{"compound": "Y₅GaSiS₃", "space_group": "Cm, no. 8", "system": "(010) surface", "method": "r2SCAN", "adsorption energy of H by r2SCAN [eV]": -0.63}
{"compound": "Cs2Ba3Au18", "space_group": "R-3m", "method": "r2SCAN+rVV10", "volume [Å³/atom]": 24}
{"compound": "ZnTiN₂ (zinc titanium nitride)", "space_group": "P3m1, no. 156", "method": "r2SCAN+rVV10", "volume [Å³/atom]": 11}
{"compound": "SnICl", "space_group": "Pnma", "method": "HSE06+D3", "volume [Å³/atom]": 30}
{"compound": "Pt₂TlSi", "space_group": "Pmmn, no. 59", "system": "(103) surface", "method": "PBEsol", "work function [eV]": 4.5}
{"compound": "KYZrO₄", "space_group": "Pmmn, no. 59", "method": "HSE06", "calculated least direct gap [eV]": 5.91}
{"compound": "Sr3SnO5", "space_group": "Imma", "system": "(100) surface", "method": "r2SCAN", "surface energy [J/m2]": 0.9}
{"compound": "Y₃Co₈Ge", "space_group": "P6₃/mmc, no. 194", "method": "r2SCAN", "largest atomic moment [μB]": 1.87, "magnetisation [T]": 0.66, "size of the spin polarisation at Fermi level [%]": 52, "lead of parallel spins over the best other order [meV per magnetic atom]": 37}
{"compound": "perovskite strontium germanate", "method": "r2SCAN", "depth of the self-trapped hole's level [eV]": 0.89, "hole self-trapping energy [eV]": 0.19}
{"compound": "HgBe₇Te₈", "space_group": "P-42m, no. 111", "method": "r2SCAN, for one domain at 0 K", "size of the longitudinal piezoelectric coefficient d along c [pC/N]": 0.0}
{"compound": "Rh₄Pd₂Pt", "space_group": "R-3m, no. 166", "method": "PBEsol", "formation energy [eV/atom]": 0.0}
{"compound": "Ba₂PdH₄", "space_group": "Pnma, no. 62", "system": "neutral Ba vacancy", "method": "r2SCAN+rVV10", "change of the net moment by a vacancy [μB]": 0.00}
{"compound": "Sc₄Zr₉S₂₄", "space_group": "C2/m, no. 12", "method": "r2SCAN+rVV10", "magnetic moment [μB/atom]": 0.0}
{"compound": "Bi₄MgO₉", "space_group": "P2/c, no. 13", "method": "r2SCAN", "electronic permittivity by r2SCAN": 5.72}
{"compound": "BaInAlO₄", "space_group": "P6₃, no. 173", "method": "r2SCAN", "magnetic moment [μB/atom]": 0.0}
{"compound": "Na3Ga3Te2O12", "space_group": "Ia-3d", "method": "PBEsol", "shear modulus [GPa]": 58, "Young's modulus [GPa]": 148}
{"compound": "DySF (dysprosium sulfide fluoride)", "space_group": "P4/nmm, no. 129", "method": "r2SCAN", "volume [Å³/atom]": 16}
{"compound": "AlB2-type lutetium diboride", "space_group": "P6/mmm, no. 191", "system": "(11-22) surface", "method": "r2SCAN", "surface energy [J/m2]": 2.5}
{"compound": "NaYP₂S₆", "space_group": "C2, no. 5", "system": "(001) surface", "method": "band alignment in G0W0 (on r2SCAN's bands)", "ionisation energy by G0W0 [eV]": 8.05, "electron affinity by G0W0 at the most stable face [eV]": 3.86}
{"compound": "In₂As₃P₃", "space_group": "R3m, no. 160", "method": "r2SCAN+rVV10", "magnetic moment [μB/atom]": 0.0}
{"compound": "SrPbTe2", "space_group": "R-3m", "method": "HSE06", "calculated least direct gap [eV]": 2.14, "calculated band gap with spin-orbit coupling [eV]": 1.32}
{"compound": "MgCd2Se3", "space_group": "Imm2", "system": "(010) surface", "method": "r2SCAN+rVV10", "surface energy [J/m2]": 0.5}
{"compound": "Nd₂Ti₃O₉", "space_group": "Cm, no. 8", "system": "(110) surface", "method": "r2SCAN", "surface energy [J/m2]": 1.2}
{"compound": "CsKAgNbS4", "space_group": "I-4", "method": "r2SCAN+rVV10, without spin-orbit coupling, averaged at 300 K, over all directions", "mean hole mass [mₑ]": 1.71}
{"compound": "RbSr₂Th₂Ti₄VO₁₆", "space_group": "P2₁/c, no. 14", "method": "HSE06", "calculated least direct gap [eV]": 1.59}
{"compound": "NaGdCu₈Mg₂Si₄Te₄Se₁₂", "space_group": "Pm, no. 6", "method": "r2SCAN", "calculated band gap [eV]": 0.9}
{"compound": "stannite-type CZGS", "system": "(001) surface", "method": "r2SCAN", "ionization potential [eV]": 4.9}
{"compound": "CuSiB₆", "space_group": "Cmce, no. 64", "method": "r2SCAN", "density [g/cm³]": 3.65, "energy above competing phases [meV/atom]": 55, "cohesive energy [eV/atom]": 5.69}
{"compound": "BaAcSiO₃N", "space_group": "Pnma, no. 62", "method": "SCAN", "density [g/cm³]": 7.03}
{"compound": "NaNd₃CuHf(SO₄)₄(TeO₃)₄", "space_group": "P1, no. 1", "method": "r2SCAN+U", "shear modulus [GPa]": 29, "Young's modulus [GPa]": 73}
{"compound": "Ir₂Ga", "space_group": "P2/m, no. 10", "system": "(110) surface", "method": "r2SCAN", "surface energy [J/m2]": 1.9}
{"compound": "Ta₄Co₂N", "space_group": "Fd-3m, no. 227", "method": "r2SCAN", "shear modulus [GPa]": 121, "Young's modulus [GPa]": 314}